Formula  Space group  Case  Functional  Remark  Result  expt.
W3NbS7Se  Pm  (001) plane strained biaxially by -1%  PBE+D3(BJ)  -  longest distance from W to its first shell of neighbours 2.534 Å; strain normal to the (001) plane 0.289 %  -
Al2GaScN4  Pm  (001) plane strained biaxially by -0.8%  DFT (PBE)  -  longest distance from Sc to its first shell of neighbours 2.141 Å; strain normal to the (001) plane 0.640 %  -
VHfH3  Cmcm  -  DFT (PBE)  -  volume 8.7 Å³ per atom  -
SrHfTe6  -  sheet, +4% biaxial strain in its plane  revPBE  doubtful  work function 5.19 eV  -
VNbTiN3  P-6m2  ordered, space group P-6m2, 0% unlike pairs  DFT (PBE)  -  density of states within about 0.4 eV of the Fermi level 0.451 states/eV per atom; energy relative to the P3m1 order 7.737 meV/atom  -
indium(II) sulfide  R3m  at 1.5 gigapascals  PBE+D3(BJ)  -  lattice constant a 3.834 Å; lattice constant c 23.44 Å; density 4.904 g/cm³; mean distance to the nearest neighbour 2.514 Å; mean distance from the S site to its 3 nearest neighbours 2.514 Å  InS (Pnnm) at ambient pressure: density = 5.18 g/cm³
Ir3La  R-3m  at 16 gigapascals  DFT (PBEsol)  -  density of states within about 0.4 eV of the Fermi level 0.858 states/eV per atom  -
MnSb2F12  -  2D sheet, uniaxial strain of -0.75% in the sheet plane, transverse to the shortest primitive vector  DFT (PBEsol)  -  electron affinity 6.17 eV  -